DFT results

We ran DFT (r2SCAN) on Nb4VSi3 (space group I4/mcm) and found that its orbital-resolved DOS at EF for Nb 4d (eV⁻¹ per Nb atom) is 0.52, its orbital-resolved DOS at EF for V 3d (eV⁻¹ per V atom) is 0.68 and its orbital-resolved DOS at EF for Si 3p (eV⁻¹ per Si atom) is 0.092.
We ran DFT (r2SCAN) on ZrFeP (space group No. 129) and found that its orbital-resolved DOS at EF for Zr 4d (eV⁻¹ per Zr atom) is 0.37, its orbital-resolved DOS at EF for Fe 3d (eV⁻¹ per Fe atom) is 0.32 and its orbital-resolved DOS at EF for P 3p (eV⁻¹ per P atom) is 0.060.
We ran DFT (r2SCAN) on Ac2BiHO (space group No. 119) and found that its orbital-resolved DOS at EF for Ac 6d (eV⁻¹ per Ac atom) is 0.030, its orbital-resolved DOS at EF for Ac 5f (eV⁻¹ per Ac atom) is 0.007, its orbital-resolved DOS at EF for Bi 6s (eV⁻¹ per Bi atom) is 0.00, its orbital-resolved DOS at EF for Bi 6p (eV⁻¹ per Bi atom) is 0.093, its orbital-resolved DOS at EF for O 2p (eV⁻¹ per O atom) is 0.004 and its orbital-resolved DOS at EF for H 1s (eV⁻¹ per H atom) is 0.00.
We ran DFT (r2SCAN) on CaAu4Si2 (space group Cmmm) and found that its orbital-resolved DOS at EF for Ca 3d (eV⁻¹ per Ca atom) is 0.41, its orbital-resolved DOS at EF for Au 5d (eV⁻¹ per Au atom) is 0.097 and its orbital-resolved DOS at EF for Si 3p (eV⁻¹ per Si atom) is 0.37.
We ran DFT (r2SCAN) on ScGeSe (space group No. 129) and found that its orbital-resolved DOS at EF for Sc 3d (eV⁻¹ per Sc atom) is 0.44, its orbital-resolved DOS at EF for Ge 4s (eV⁻¹ per Ge atom) is 0.038, its orbital-resolved DOS at EF for Ge 4p (eV⁻¹ per Ge atom) is 0.42 and its orbital-resolved DOS at EF for Se 4p (eV⁻¹ per Se atom) is 0.12.
We ran DFT (r2SCAN) on TbGa (space group No. 63) and found that its orbital-resolved DOS at EF for Tb 5d (eV⁻¹ per Tb atom) is 0.80, its orbital-resolved DOS at EF for Ga 4s (eV⁻¹ per Ga atom) is 0.007 and its orbital-resolved DOS at EF for Ga 4p (eV⁻¹ per Ga atom) is 0.30.
We ran DFT (r2SCAN) on Sc4PdCuGa2 (space group R-3m) and found that its orbital-resolved DOS at EF for Sc 3d (eV⁻¹ per Sc atom) is 0.59, its orbital-resolved DOS at EF for Pd 4d (eV⁻¹ per Pd atom) is 0.28, its orbital-resolved DOS at EF for Cu 3d (eV⁻¹ per Cu atom) is 0.13, its orbital-resolved DOS at EF for Ga 4s (eV⁻¹ per Ga atom) is 0.017 and its orbital-resolved DOS at EF for Ga 4p (eV⁻¹ per Ga atom) is 0.38.
We ran r²SCAN+rVV10 on Sn6SbAs2Te3 (space group No. 12) and found that its orbital-resolved DOS at EF for Sn 5s (eV⁻¹ per Sn atom) is 0.22, its orbital-resolved DOS at EF for Sn 5p (eV⁻¹ per Sn atom) is 0.23, its orbital-resolved DOS at EF for Sb 5s (eV⁻¹ per Sb atom) is 0.028, its orbital-resolved DOS at EF for Sb 5p (eV⁻¹ per Sb atom) is 0.76, its orbital-resolved DOS at EF for As 4s (eV⁻¹ per As atom) is 0.026 and its orbital-resolved DOS at EF for As 4p (eV⁻¹ per As atom) is 0.49.
We ran DFT (r2SCAN) on Y3RhPd2Sn3 (space group No. 189) and found that its orbital-resolved DOS at EF for Y 4d (eV⁻¹ per Y atom) is 0.52, its orbital-resolved DOS at EF for Rh 4d (eV⁻¹ per Rh atom) is 0.22, its orbital-resolved DOS at EF for Pd 4d (eV⁻¹ per Pd atom) is 0.11, its orbital-resolved DOS at EF for Sn 5s (eV⁻¹ per Sn atom) is 0.013 and its orbital-resolved DOS at EF for Sn 5p (eV⁻¹ per Sn atom) is 0.29.
We ran DFT (r2SCAN) on ZrTi2Co (space group No. 62) and found that its orbital-resolved DOS at EF for Zr 4d (eV⁻¹ per Zr atom) is 1.00, its orbital-resolved DOS at EF for Ti 3d (eV⁻¹ per Ti atom) is 0.91 and its orbital-resolved DOS at EF for Co 3d (eV⁻¹ per Co atom) is 0.47.
When U6Ni (space group No. 140) is calculated with DFT (r2SCAN), the orbital-resolved DOS at EF for U 6d (eV⁻¹ per U atom) is 0.32, the orbital-resolved DOS at EF for U 5f (eV⁻¹ per U atom) is 1.59 and the orbital-resolved DOS at EF for Ni 3d (eV⁻¹ per Ni atom) is 0.39.
When Ta2NbB4 (space group No. 71) is calculated with DFT (r2SCAN), the orbital-resolved DOS at EF for Ta 5d (eV⁻¹ per Ta atom) is 0.45, the orbital-resolved DOS at EF for Nb 4d (eV⁻¹ per Nb atom) is 0.54 and the orbital-resolved DOS at EF for B 2p (eV⁻¹ per B atom) is 0.069.
We ran DFT (r2SCAN) on Pd5CuZn4 (space group No. 123) and found that its orbital-resolved DOS at EF for Pd 4d (eV⁻¹ per Pd atom) is 0.18, its orbital-resolved DOS at EF for Cu 3d (eV⁻¹ per Cu atom) is 0.10 and its orbital-resolved DOS at EF for Zn 3d (eV⁻¹ per Zn atom) is 0.006.
When Cu3Ag (space group No. 129) is calculated with DFT (r2SCAN), the orbital-resolved DOS at EF for Cu 3d (eV⁻¹ per Cu atom) is 0.099 and the orbital-resolved DOS at EF for Ag 4d (eV⁻¹ per Ag atom) is 0.043.
When NbCuGe (space group No. 129) is calculated with DFT (r2SCAN), the orbital-resolved DOS at EF for Nb 4d (eV⁻¹ per Nb atom) is 0.41, the orbital-resolved DOS at EF for Cu 3d (eV⁻¹ per Cu atom) is 0.031, the orbital-resolved DOS at EF for Ge 4s (eV⁻¹ per Ge atom) is 0.004 and the orbital-resolved DOS at EF for Ge 4p (eV⁻¹ per Ge atom) is 0.056.
We ran DFT (r2SCAN) on Ba4Pt9In13 (space group P-6m2) and found that its orbital-resolved DOS at EF for Ba 5d (eV⁻¹ per Ba atom) is 0.49, its orbital-resolved DOS at EF for Pt 5d (eV⁻¹ per Pt atom) is 0.23, its orbital-resolved DOS at EF for In 5s (eV⁻¹ per In atom) is 0.063 and its orbital-resolved DOS at EF for In 5p (eV⁻¹ per In atom) is 0.42.
When Tl3NpTi2Te6 (space group No. 12) is calculated with r²SCAN+rVV10, the orbital-resolved DOS at EF for Tl 6s (eV⁻¹ per Tl atom) is 0.001, the orbital-resolved DOS at EF for Tl 6p (eV⁻¹ per Tl atom) is 0.003, the orbital-resolved DOS at EF for Np 6d (eV⁻¹ per Np atom) is 0.027, the orbital-resolved DOS at EF for Np 5f (eV⁻¹ per Np atom) is 0.004, the orbital-resolved DOS at EF for Ti 3d (eV⁻¹ per Ti atom) is 0.12 and the orbital-resolved DOS at EF for Te 5s (eV⁻¹ per Te atom) is 0.00.
We ran DFT (r2SCAN) on CrFeIr6 (space group P-6m2) and found that its orbital-resolved DOS at EF for Cr 3d (eV⁻¹ per Cr atom) is 0.92, its orbital-resolved DOS at EF for Fe 3d (eV⁻¹ per Fe atom) is 0.56 and its orbital-resolved DOS at EF for Ir 5d (eV⁻¹ per Ir atom) is 0.74.
When La3Ag2Ga4 (space group No. 12) is calculated with DFT (r2SCAN), the orbital-resolved DOS at EF for La 5d (eV⁻¹ per La atom) is 0.94, the orbital-resolved DOS at EF for La 4f (eV⁻¹ per La atom) is 0.073, the orbital-resolved DOS at EF for Ag 4d (eV⁻¹ per Ag atom) is 0.053, the orbital-resolved DOS at EF for Ga 4s (eV⁻¹ per Ga atom) is 0.027 and the orbital-resolved DOS at EF for Ga 4p (eV⁻¹ per Ga atom) is 0.28.
We ran DFT (r2SCAN) on DyCoGe (space group No. 62) and found that its orbital-resolved DOS at EF for Dy 5d (eV⁻¹ per Dy atom) is 0.41, its orbital-resolved DOS at EF for Co 3d (eV⁻¹ per Co atom) is 0.60, its orbital-resolved DOS at EF for Ge 4s (eV⁻¹ per Ge atom) is 0.017 and its orbital-resolved DOS at EF for Ge 4p (eV⁻¹ per Ge atom) is 0.24.
We ran DFT (r2SCAN) on Y9In3C2 (space group No. 164) and found that its orbital-resolved DOS at EF for Y 4d (eV⁻¹ per Y atom) is 0.71, its orbital-resolved DOS at EF for In 5s (eV⁻¹ per In atom) is 0.001, its orbital-resolved DOS at EF for In 5p (eV⁻¹ per In atom) is 0.029 and its orbital-resolved DOS at EF for C 2p (eV⁻¹ per C atom) is 0.019.
We ran DFT (r2SCAN) on Y3NiAl3Si2 (space group No. 189) and found that its orbital-resolved DOS at EF for Y 4d (eV⁻¹ per Y atom) is 0.51, its orbital-resolved DOS at EF for Ni 3d (eV⁻¹ per Ni atom) is 0.61, its orbital-resolved DOS at EF for Al 3p (eV⁻¹ per Al atom) is 0.23 and its orbital-resolved DOS at EF for Si 3p (eV⁻¹ per Si atom) is 0.18.
We ran DFT (r2SCAN) on CaPtIn5 (space group No. 123) and found that its orbital-resolved DOS at EF for Ca 3d (eV⁻¹ per Ca atom) is 0.29, its orbital-resolved DOS at EF for Pt 5d (eV⁻¹ per Pt atom) is 0.19, its orbital-resolved DOS at EF for In 5s (eV⁻¹ per In atom) is 0.080 and its orbital-resolved DOS at EF for In 5p (eV⁻¹ per In atom) is 0.27.
When Pd8As2P (space group No. 12) is calculated with DFT (r2SCAN), the orbital-resolved DOS at EF for Pd 4d (eV⁻¹ per Pd atom) is 0.21, the orbital-resolved DOS at EF for As 4s (eV⁻¹ per As atom) is 0.055, the orbital-resolved DOS at EF for As 4p (eV⁻¹ per As atom) is 0.32 and the orbital-resolved DOS at EF for P 3p (eV⁻¹ per P atom) is 0.27.